First-principles data

crystal	space group	case	functional	remark	result
Ba2As	Fm-3m	(110) surface, 10.9 Å film	r2SCAN meta-GGA	-	mean distance to the nearest neighbour 3.326 Å; distance between the film's outermost nuclei 8.352 Å; shortest distance between two atoms 3.325 Å
tetragonal Sc3Ir2Cu intermetallic	P4/mmm	(110) surface plane, t_film = 4.4 Å	HSE06 hybrid DFT	-	work function 3.56 eV
monoclinic vanadium molybdenum niobium sulfide (VMoNbS6)	Cm	two-dimensional crystal, 1 monolayer	HSE06+D3(BJ)	-	electron affinity 5.83 eV
trigonal Ti6Ta2Mo intermetallic	P-3	(0001) surface plane, t_film = 11.2 Å	DFT (PBEsol)	-	surface energy 2.33 J/m²
Ni3In	P63/mmc	-	GAM	-	density of states within about 0.4 eV of the Fermi level 1.179 states/eV per atom; spin polarisation near the Fermi level -31.24 %; largest spin moment on one atom 0.197 μB
Co2CuPtNi3	P-1	-	MACE-MPA-0 (machine-learned potential)	-	transverse speed of sound in a polycrystal 2.866 km/s; elastic Debye temperature 417.6 K
monoclinic ordered Hg0.75Zn0.25Te	Pc	-	r2SCAN meta-GGA	-	calculated band gap 0.00 eV
Ba2Y2Bi2S	I4/mmm	(100) surface, 12.9 Å film	HSE06 hybrid DFT	doubtful: it includes the strain energy of another functional's geometry	surface energy 0.55 J/m²
trigonal BGe2Hf6	P31m	neutral Hf monovacancy (V_Hf) (14-fold site), simulation box of 27 atoms	HSE06 hybrid DFT	-	density of states within about 0.4 eV of the Fermi level 0.506 states/eV per atom
tetragonal molybdenum boride (Mo3B2)	P4/mbm	Ge atom occupying a Mo lattice site (Ge_Mo) (6-fold site), x_Ge = 8.33%	HSE03	-	density of states within about 0.4 eV of the Fermi level 0.415 states/eV per atom
tetragonal YCo2Ga2 intermetallic	I4/mmm	(100) surface plane, t_film = 6.0 Å	HSEsol	-	density of states within about 0.2 eV of the Fermi level 0.650 states/eV per atom
trigonal ordered Ga0.25Al0.75P0.75Sb0.25	P3m1	Zn atom occupying a Ga lattice site (Zn_Ga), 1 out of 4	HSE06 hybrid DFT	-	calculated gap between filled and empty levels 0.000 eV
trigonal LaAu2AgAl2 intermetallic	P-3m1	-	r2SCAN meta-GGA	-	lattice constant a 4.433 Å; lattice constant c 7.240 Å; density 9.363 g/cm³; mean distance to the nearest neighbour 2.742 Å; shortest distance between two atoms 2.591 Å
monoclinic aluminum vanadium oxide (Al2V2O7)	C2/c	(001) surface plane, t_film = 9.7 Å	HSE06 hybrid DFT	-	ionization potential 7.23 eV
rhombohedral potassium bromide (KBr3)	R-3m	neutral K monovacancy (V_K), simulation box of 32 atoms	r2SCAN+D4	-	net spin moment of the cell 1 μB; largest spin moment on one atom 0.051 μB
tetragonal Sc2RuCo intermetallic	P4/mmm	-	optB86b-vdW	-	density of states within about 0.2 eV of the Fermi level 0.625 states/eV per atom